DFT results

[transition-state theory on r2SCAN+rVV10] β-Si3N4(0001) slab carrying 6.0 OH and 6.0 NH surface groups per nm², reaction O-H* + Ru(acac)3 → O-Ru(acac)2* + Hacac (Ru(acac)3 = tris(acetylacetonato)ruthenium), 10 Pa gas pressure, 1.50 nm² cell (remark: not checked against measurements; a lower, reacted state exists; the slab has a lower form): Arrhenius-form activation energy for release of the gaseous product from the surface at 250 °C = 1.33 eV, log10 of the pre-exponential factor for product desorption in s⁻¹ at 250 °C = 19.2, log10(k_des/s⁻¹) of the gaseous product at 250 °C = 6.3
[transition-state theory on rev-vdW-DF2//r2SCAN+rVV10] a-SiO2 (4.1 OH/nm²), reaction O-H* + Hf(MeCp)2Me2 → O-Hf(MeCp)2Me* + CH4 (Hf(MeCp)2Me2 = dimethylbis(methylcyclopentadienyl)hafnium) at a full inhibitor layer of acetic acid (bound by AcOH + OH* → C2H3O2* + H2O; 3.4 per nm²), less one molecule per cell,, 10 Pa gas pressure, 1.45 nm² cell (remark: not checked against measurements; one patch of a glass that a learned potential made; the separated products may be too high; the slab has a lower form; with estimated vibrations): Arrhenius-form activation energy for release of the gaseous product from the surface at 250 °C = 0.10 eV, log10(k_des/s⁻¹) of the gaseous product at 250 °C = 12.0